Calculated properties

| compound | symmetry | system | theory | remark | electron affinity [eV] |
|---|---|---|---|---|---|
| InAu$_2$SbBi$_2$(11$\bar{2}$0) slab | R3m | 4.7 Å thick film | PBEsol | - | 4.07 |
| Si$_4$C$_3$Ge(100) slab | Pmn2$_1$ | 8.0 Å thick film | v2-sregTM | - | 4.57 |
| Be2SnSiP4 | I-4 | (100) surface, 10.5 Å film | SCAN+rVV10 | - | 5.07 |
| Mn$_2$HfWO$_8$(010) slab | Cmmm | 10.5 Å thick film | HSEsol | not the ground state | 5.25 |
| AgCuF$_3$(100) slab | Pnma | 11.1 Å thick film | HISS | doubtful | 4.20 |
| Pb$_3$Sn$_2$S$_4$Se(110) slab | I4mm | 11.7 Å thick film | LDA | - | 3.67 |
| VPt3S2Se6 | - | sheet | WC | - | 4.94 |
| ordered In$_{0.8}$Ga$_{0.2}$As$_{0.8}$Sb$_{0.2}$(010) slab | Cm | 4.3 Å thick film | r2SCAN | - | 3.52 |
| MgScGa | - | (110) film, with a thickness of about 9 Å | PBEsol | - | 3.81 |
| Ga$_2$V$_2$O$_7$(110) slab | C2/m | 4.9 Å thick film | r2SCAN+rVV10 | - | 4.91 |
| Mg2C3 | C2/m | (010) surface, 14.0 Å film | HSE03 | - | 2.19 |
| MgZn3Se3Te | P3m1 | (11-20) surface, 6.2 Å film | r2SCAN | - | 3.23 |
| Cs$_2$YbCl$_4$(100) slab | I4/mmm | 5.3 Å thick film | v2-sregTM | 4f levels left out | 1.20 |
| SrMg2As2 | P-3m1 | (10-11) surface, 13.5 Å film | PBEsol | - | 2.49 |
| ScAl$_5$N$_6$(10$\bar{1}$0) slab | P31m | 14.3 Å thick film | LDA | - | 3.01 |
| ordered Rb$_{0.5}$Na$_{0.5}$PbAs(11$\bar{2}$0) slab | P3m1 | 10.7 Å thick film | PBEsol | - | 3.14 |
| ordered Hf$_{0.75}$Zr$_{0.25}$S$_{0.5}$Se$_{1.5}$ | Pm | sheet, 2 monolayers | LDA | - | 5.41 |
| ordered Ga$_{0.8}$Al$_{0.2}$Sb(100) slab | I$\bar{4}$ | 14.5 Å thick film | PBEsol | - | 4.15 |
| SrIn$_2$I$_4$(100) slab | C2/m | 12.2 Å thick film | PBEsol | - | 3.26 |
| AgCu$_2$PSe$_4$(100) slab | I$\bar{4}$2m | 8.6 Å thick film | PBEsol | - | 4.35 |
| Ca3N2 | C2/m | (100) surface, 19.4 Å film | r2SCAN | - | 1.80 |
| Zr$_2$Ni$_2$GaSb(110) slab | I$\bar{4}$2d | 4.2 Å thick film | r2SCAN+rVV10 | - | 3.84 |
| ordered Cd$_{0.75}$Hg$_{0.25}$Te(11$\bar{2}$0) slab | P3m1 | 6.9 Å thick film | LDA | - | 3.90 |
| CsRbCaCl$_4$ | - | (100) film, roughly 8 Å in thickness, outermost Ca sites occupied by Sr | PBEsol | - | 1.51 |